First-principles data

r²SCAN with semicore states run on InGaZnO4 in the amorphous phase, O atom (bonded to 4 In at 2.09 to 2.32 Å), no defects, quench #3 (remark: such values missed their lab check; a learned potential made the glass) finished: ¹⁷O C_Q = 3.73 MHz
r²SCAN run on germanium-doped GaAs (F-43m) with a dopant concentration of 3.4×10²⁰ atoms/cm³ (1.56% of the gallium replaced), periodic dopants in the neutral charge state, lattice vectors of the r2SCAN-relaxed undoped host, spin-orbit effects omitted (remark: not checked against measurements) finished: computed undoped band-gap energy Eg0 = 0.925 eV
transition-state theory on optB88-vdW//r²SCAN+rVV10 run on amorphous HfO2 with 6.7×10¹⁴ OH/cm², methoxo(methyl)bis(methylcyclopentadienyl)hafnium adsorbed on a full inhibitor layer of bis(dimethylamino)dimethylsilane (bound by SiMe2(NMe2)2 + H* → SiC4H12N* + C2H7N; 1.7 per nm²), less one molecule per cell,, supercell area 1.19 nm², p_gas = 10 Pa (remark: not checked against measurements; one patch of a glass that a learned potential made; with estimated vibrations) finished: log10 of the equilibrium fractional coverage by the intact molecule at 250 °C, ignoring reactions = -0.1
harmonic transition-state theory on r²SCAN+rVV10//rev-vdW-DF2 run on BH2OH(a) → BHOH(a) + H(a) on the Ru(0001) facet (remark: the same calculation in rev-vdW-DF2 missed its lab check on barriers; a bond is so stretched that an adsorbate may be little more than its pieces) finished: log₁₀(k_−1/s⁻¹), reverse step, per site with θ = 1 for each reacting adsorbate, T = 300 °C = 9.8
r²SCAN run on α-Al2O3 (R-3c), Rh substituting for Al, charge state q = 0 finished: on-site force constant of Rh along the softest direction = 39.6 eV/Å², intermediate principal value of the onsite force-constant tensor Φii of the rhodium atom = 42.4 eV/Å², largest eigenvalue of the on-site force-constant matrix of Rh = 42.4 eV/Å²
GGA-PBEsol run on Al3Sc (Pm-3m), Sc on Al's site paired with one Al vacancy (remark: not checked against measurements) finished: E_bind for Al vacancy and Sc on Al's site (energy released on pairing) = 0.02 eV
r²SCAN+rVV10 run on single Mo adatom on monolayer MoS2 (remark: functionals disagree on its spin) finished: shortest adatom–S bond length at the global-minimum site = 2.52 Å, adsorption height at the most stable site, measured from the clean surface's topmost atom = 1.72 Å, Bader charge at the lowest-energy site = 0.66 e, abs(μ_spin) on the adatom (Hirshfeld, lowest site) = 4.37 μ_B
transition-state theory on optB88-vdW//r²SCAN+rVV10 run on clean Co(0001) surface, reaction HfCl4 → HfCl3* + Cl* at a full inhibitor layer of acetylacetone (enol) (bound by Hacac → C5H7O2* + ½ H2; 2.7 per nm²), less one molecule per cell,, supercell area 1.47 nm², p_gas = 10 Pa (remark: not checked against measurements; from a constrained structure, not a true saddle; the product can fall back, so it assumes a further step that takes 1 s; with estimated vibrations) finished: log10 of the net rate per site in s⁻¹ at 150 °C, ignoring competing reactions = -4.4, log10 of the net rate per site in s⁻¹ at 250 °C, ignoring competing reactions = -3.3, log10 of the net rate per site in s⁻¹ at 350 °C, ignoring competing reactions = -2.6
B2GP-PLYP-D3(BJ)//ωB97X-D3(BJ) run on the gas-phase ion-pair formation e⁻ + RuF2(CO) → RuF2⁻ + CO⁺ + e⁻ (remark: not checked against measurements) finished: 0 K thermochemical threshold energy = 13.08 eV
PBE0-D3(BJ)/SMD//B3LYP-D4 run on aqueous cleavage of the B-O bond of [B(OH)F2-OSiH3]⁻ (a cluster model of borosilicate glass) by HF, 3 additional explicit water molecules, 1 M etchant, dissociative pathway (remark: this method missed its lab check; no saddle was found, so a constrained structure stands in for it) finished: relative free energy of TS2 at 25 °C (B-F bond formation, separated reactants taken as zero) = 71.1 kJ mol⁻¹
r²SCAN-D4//ωB97X-D3(BJ) run on polar dissociation of an isolated TaF5(CO) molecule to TaF5⁻ and CO⁺ by electron impact (remark: not checked against measurements) finished: 0 K thermochemical threshold energy = 13.21 eV
ωB97X-D3(BJ) run on gaseous Mn(allyl)2⁺, quintet, rearranged, cation of: bis(allyl)manganese finished: closest Mn-C distance = 2.141 Å
r²SCAN+rVV10 run on tetragonal (P42/nmc) Hf0.5Zr0.5O2 doped with 6.25 at.% Sn (cation basis), on a (001) polar-phase template at -2% epitaxial strain, in its own energetically favored orientation, one Hf15Zr15Sn2O64 quasirandom configuration (remark: the tetragonal cell is distorted, and is tetragonal only on average) finished: calculated density = 8.263 g/cm^3, effective phonon frequency of the polar modes = 193 cm⁻¹
r²SCAN + Kubo-Greenwood on PBEsol geometries run on cubic AlRu (Pm-3m), aluminum atoms randomly occupying ruthenium lattice sites, 2.8 defects per 100 lattice sites, i.e. 6% of the Ru sublattice, static lattice, directionally averaged (remark: not checked against measurements) finished: residual resistivity ρ0 = 24.7 μΩ-cm, residual resistivity per unit defect concentration = 8.7 μΩ cm per % of sites
PBEsol + Boltzmann transport with a constant mean free path run on tetragonal CdPt5P (P4/mmm), geometry optimized at the r²SCAN level (remark: the same calculation in r2SCAN missed its lab check; a component's sign depends on the scattering that is assumed) finished: low-field ordinary Hall constant at 295 K for a field applied along the a direction (positive if hole-like) = 5.51 ×10⁻¹⁰ m³/C, 295 K low-field ordinary Hall coefficient (B along c, electrons negative, holes positive) = 1.83 ×10⁻¹⁰ m³/C, direction-averaged initial slope dρ_H/dB of the ordinary Hall resistivity at 295 K (negative if electron-like) = 4.28 ×10⁻¹⁰ m³/C
transition-state theory on r²SCAN+rVV10 run on Y2Si2O7 glass, reaction Si-O + H2O → Si-OH + H-O of one molecule with one Si-O bond, attack on Si with 4 O ligands, at one bond of length 1.62 Å selected for a low TS, leaving O attached to 1 Si and 2 Y at 94° and 126° relative to the bond (remark: not checked against measurements; a learned potential made the glass; other bonds change too; may be several orders of magnitude too high; the search is unsure in glasses with a metal; includes the molecule's move from another atom, where it may react more easily; the attacked bond doesn't fully break; no tunnelling or back reaction) finished: base-10 logarithm of the unimolecular rate constant in s⁻¹ for reaction of the pre-reactive complex at 25 °C = -9.9